bare NiAl(110), Al atom (bonded to O and 2 C, and to Ni of the surface) of intact adsorbed AlMe2(OiPr), coverage 1.08 per nm²
functional: r2SCAN ΔSCF on r2SCAN+rVV10 geometries
remark: not checked against measurements
core-level Al 2p3/2 binding-energy shift (relative to Al bonded to O and 2 C in gaseous AlMe2(OiPr), after adding the adsorbate-free surface's work function): -2.18 eV
initial-state part of the Al 2p3/2 shift (relative to Al bonded to O and 2 C in gaseous AlMe2(OiPr), after adding the adsorbate-free surface's work function): 0.47 eV
final-state (screening) part of the Al 2p3/2 shift (relative to Al bonded to O and 2 C in gaseous AlMe2(OiPr), after adding the adsorbate-free surface's work function): -2.65 eV

F-terminated amorphous Al2O3 (7.2 F nm⁻²), surface Al atom (bonded to 2 F and 3 O; 1.6 Å below the adsorbate-free surface's top heavy atom; one of 2 alike) beside reacted BCl3 (split into BCl2 (on O) and Cl (on Al)), adsorption density 0.90 nm⁻²
functional: PBEsol ΔSCF on r2SCAN+rVV10 geometries
remark: its lab check passed, but had no case like this; one small patch, and a learned potential made the glass; the surface is metastable, as it has a lower form; other products may be lower
core-level Al 2p3/2 binding-energy shift (relative to the substrate's own line): 0.72 eV

bare RuAl(110) surface, Al atom (bonded to 3 N, and to 2 Ru and Al of the surface) of intact adsorbed Al(NMe2)3, adsorption density 1.00 nm⁻²
functional: RPBE ΔSCF on r2SCAN+rVV10 geometries
remark: not checked against measurements
core-level Al 2p3/2 binding-energy shift (relative to Al bonded to 3 N in gaseous Al(NMe2)3, after adding the adsorbate-free surface's work function): -0.68 eV

(0001) surface of AlN with three fluorine atoms for every four outermost aluminum atoms, Al atom (in C2H6Al; bonded to 2 C, and to 2 F of the surface) of reacted AlMe2Cl (split into C2H6Al (on Al and F) and Cl (on Al)), adsorption density 1.00 nm⁻²
functional: PBEsol ΔSCF on r2SCAN+rVV10 geometries
remark: its lab check passed, but had no case like this; the slab has an unscreened polarization field; the slab's own field lowers the top's lines by roughly 0.55 eV against the substrate's; other products may be lower
core-level Al 2p3/2 binding-energy shift (relative to the substrate's own line): 1.42 eV